α-cristobalite SiO2(101) surface with a single-silanol density of 4.9 nm⁻², reaction O-Hf(NEt2)3* → O-Hf(NHEt)(NEt2)2* + CH2=CH2 (alkene elimination; following O-H* + Hf(NEt2)4 → O-Hf(NEt2)3* + HNEt2; the grafted Hf is bonded to one O and one OH of the surface), 1.63 nm² cell
functional: rev-vdW-DF2//r2SCAN+rVV10
remark: not checked against measurements
forward barrier from an intermediate state: 2.43 eV
backward barrier from an intermediate: 1.32 eV

hydroxylated monoclinic ZrO2(-111), with 4.5 bridging OH per nm², reaction Ru(chd)(CO)3 → Ru(chd)(CO)2* + CO (Ru(chd)(CO)3 = tricarbonyl(1,3-cyclohexadiene)ruthenium), 1.33 nm² cell
functional: HSE06-D3(BJ)//r2SCAN+rVV10
remark: r2SCAN+rVV10 missed its lab check on barriers
energy barrier with respect to the adsorbed state: 1.51 eV
transition-state level, with the zero of energy at the separated reactants: 0.50 eV

β-Si3N4(0001) with 6.0 NH2 and 6.0 NH per nm², etch step (*N)SnF3 + HCl(g) → *NH + SnClF3(g) (HCl breaking the last Sn-N back bond; once the site has reacted with 2 HF; Sn in place of the reacting Si atom; the site also has a dative bond to *NH; the site also has a dative bond to *NH2), 1.50 nm² cell
functional: rev-vdW-DF2//r2SCAN+rVV10
remark: r2SCAN+rVV10 missed its lab check on barriers; a higher saddle may lie on the way; the saddle covers only a later part of the step
reaction barrier measured from the adsorbed initial state: 0.75 eV
transition-state energy minus the sum of the isolated reactant energies: 0.21 eV
overall Ea (max. rise from any state to a later one, incl. desorption): 1.71 eV

Si(100)-(2×1), with one H on each dimer atom, reaction Si-H* + SiHCl3 → Si-Cl* + SiH2Cl2, 1.18 nm² cell
functional: rev-vdW-DF2//r2SCAN+rVV10
remark: r2SCAN+rVV10 missed its lab check on barriers
energy barrier with respect to the adsorbed state: 1.45 eV
transition-state level, with the zero of energy at the separated reactants: 1.14 eV

otherwise H-covered Si(110), reaction BH3(g) → BH2* + H* (dissociative adsorption) at two bonded surface atoms (bare Ge and bare Ge), 1.25 nm² cell
functional: r2SCAN+rVV10
remark: this method missed its lab check on barriers
activation energy with respect to the adsorbed reactant: 0.08 eV
ΔE‡ measured from the infinitely separated reactants: -1.23 eV
backward reaction barrier: 0.32 eV

amorphous HfO2 with 6.7×10¹⁴ OH/cm², reaction Si(nPr)(OMe)3 → Si(nPr)(OMe)2* + OMe* (with further changes of bonds; Si(nPr)(OMe)3 = trimethoxy(propyl)silane), 1.19 nm² cell
functional: optB88-vdW//r2SCAN+rVV10
remark: r2SCAN+rVV10 missed its lab check on barriers; a lower path may exist; one patch of a glass that a learned potential made
energy barrier with respect to the adsorbed state: 0.90 eV
transition-state level, with the zero of energy at the separated reactants: -0.68 eV

bare copper(111), reaction SiH(NMe2)3 → SiH(NMe2)2* + NMe2* (SiH(NMe2)3 = tris(dimethylamino)silane), 0.88 nm² cell
functional: r2SCAN+rVV10
remark: this method missed its lab check on barriers
energy barrier with respect to the adsorbed state: 1.07 eV
transition-state level, with the zero of energy at the separated reactants: -0.08 eV

amorphous TiO2 with 4.1 OH per nm², reaction O-H* + HfI4 → O-HfI3* + HI, 1.46 nm² cell
functional: rev-vdW-DF2//r2SCAN+rVV10
remark: r2SCAN+rVV10 missed its lab check on barriers; one patch of a glass that a learned potential made
energy barrier with respect to the adsorbed state: 0.55 eV
transition-state level, with the zero of energy at the separated reactants: -1.29 eV